Simulation summary

ZrTiO4 in P21212, (010) surface, 10.3 Å film
functional: LAK
remark: doubtful: it includes the strain energy of another functional's geometry
E_surf: 1.36 J m-2

open-framework Si (Si24) in Cmcm, neutral Si vacancy (site 2 of 3), 36-atom cell
functional: r²SCAN
remark: doubtful
net μ_spin per cell: 1.998 μB

wurtzite AlN in P63mc, (10-10) surface, 10.8 Å film
functional: PBEsol
E_surf: 2.33 J m-2

Ga3As2Sb in Imm2, #44
functional: PBEsol
cell parameter a: 4.110 Å
lattice constant b: 12.32 Å
c-axis lattice parameter: 5.808 Å
crystallographic density D_x: 5.428 g/cc
average nearest-neighbor distance ⟨d_NN⟩: 2.480 Å
average distance between As and its 4 nearest neighbours: 2.467 Å

FeMn in Pm-3m, #221, neutral Fe antisite on the Mn site, 32-atom cell
functional: PBEsol
average outward relaxation of the first-neighbor shell around the defect: -0.001 Å
largest host-atom relaxation distance: 0.011 Å

Ti8V2C3N3 in P3m1
functional: PBEsol
remark: doubtful: it includes the strain energy of another functional's geometry
heat of formation: -1.04 eV per atom

hcp Co in P63/mmc, (0001) surface, 18.1 Å film
functional: PW91
net magnetic moment μ: 1.59 μ_B/atom

Ga2AlP3(11-20) in P3m1, #156, 5.8 Å film
functional: PBE+D3
E_vac − E_VBM: 5.45 eV